DFT results

r2SCAN+U run on triclinic Fe6OF11 (P1, triclinic) finished: fully spin-polarised energy range at the top of the valence band = 0.02 eV, conduction band edge splitting ΔEc between spin channels = 1.68 eV
r2SCAN+U run on rhombohedral CrMn3O6 (R-3, rhombohedral) finished: fully spin-polarised energy range at the top of the valence band = 1.57 eV, conduction band edge splitting ΔEc between spin channels = 1.87 eV